Calculated properties

ligand-exchange pathway from WH3Cl3 + SiH4 to WH4Cl2 + SiH3Cl in the gas phase by CCSD(T)//ωB97X-D3(BJ) (remark: not checked against measurements) → heat of reaction ΔH at 298 K 21.9 kJ mol⁻¹
the gas-phase protolysis Hf(N(CH3)2)4 + HI → Hf(N(CH3)2)3I + HN(CH3)2 by PW6B95-D3(BJ)//ωB97X-D3(BJ) (remark: the same calculation in ωB97M-V missed its lab check on transition metals' reaction enthalpies) → heat of reaction ΔH at 298 K -116.0 kJ mol⁻¹
the gas-phase insertion Ti(CH3)Cl3 + SiCl2 → Ti(SiCl3)(CH3)Cl2 by PBE0-D3(BJ)//ωB97X-D3(BJ) (remark: the same calculation in ωB97M-V missed its lab check on transition metals' reaction enthalpies) → heat of reaction ΔH at 298 K -69.3 kJ mol⁻¹
gas-phase insertion reaction of SiHCl with SiH2I2 giving SiH2ISiHClI by PBE0-D3(BJ)//ωB97X-D3(BJ) → heat of reaction ΔH at 298 K -212.9 kJ mol⁻¹
gas-phase oxidative addition RhCp(CO) + GeH4 → RhH(GeH3)Cp(CO) by PW6B95-D3(BJ)//ωB97X-D3(BJ) (remark: the same calculation in ωB97M-V missed its lab check on transition metals' reaction enthalpies) → heat of reaction ΔH at 298 K -194.7 kJ mol⁻¹
the gas-phase protolysis WH2(O)F2 + H2 → WH3(O)F + HF by PW6B95-D3(BJ)//ωB97X-D3(BJ) (remark: the same calculation in ωB97M-V missed its lab check on transition metals' reaction enthalpies) → heat of reaction ΔH at 298 K 82.4 kJ mol⁻¹
the gas-phase addition MoO2(acac)2 + HCHO → Mo(HCOO)(acac)2(OH), acac: acetylacetonate by ωB97M-V//ωB97X-D3(BJ) (remark: not checked against measurements) → heat of reaction ΔH at 298 K -124.2 kJ mol⁻¹, Gibbs free energy of the products relative to the reactants at 100 °C and 1 bar -67.9 kJ mol⁻¹, Gibbs free energy of the products relative to the reactants at 200 °C and 1 bar -52.2 kJ mol⁻¹, Gibbs free energy of the products relative to the reactants at 300 °C and 1 bar -36.7 kJ mol⁻¹, Gibbs free energy of the products relative to the reactants at 400 °C and 1 bar -21.2 kJ mol⁻¹
ligand-exchange pathway from SiH2Br2 + AlH3 to SiH3Br + AlH2Br in the gas phase by ωB97M-V//ωB97X-D3(BJ) (remark: not checked against measurements) → heat of reaction ΔH at 298 K -74.2 kJ mol⁻¹, Gibbs free energy of the products relative to the reactants at 100 °C and 1 bar -78.0 kJ mol⁻¹, Gibbs free energy of the products relative to the reactants at 200 °C and 1 bar -79.1 kJ mol⁻¹, Gibbs free energy of the products relative to the reactants at 300 °C and 1 bar -80.2 kJ mol⁻¹, Gibbs free energy of the products relative to the reactants at 400 °C and 1 bar -81.2 kJ mol⁻¹